First-principles data

At the transition-state theory on r2SCAN+rVV10 (no better than guessing on published processes) level, the initial uptake of tricarbonyl(trimethylenemethane)ruthenium after the inhibitor hexanethiol (100 Pa; a full layer wherever it stays) on adsorbate-free TiN(100) paired with non-crystalline SiO2 bearing 4.1 OH per square nanometre (precursor pressure at the surface 10 Pa) (remark: this method missed its lab check on sticking probabilities; first steps on ideal surfaces, not a film's selectivity; one patch of a glass that a learned potential made; the limits are for a further step that takes 1 s or no time; the reference surface relaxed to a lower form; the slab has a lower form; this approach missed its lab check on selectivity; uptake on TiN(100) may be too low) shows a lower bound on log10 of the TiN(100):SiO2 uptake-rate ratio at 250 °C of -61.7, a lower bound on log10 of the TiN(100):SiO2 uptake-rate ratio at 350 °C of -51.9, an upper estimate of the log10 relative uptake rate, TiN (100) versus SiO2, at 250 °C of -60.2 and an upper estimate of the log10 relative uptake rate, TiN (100) versus SiO2, at 350 °C of -48.6.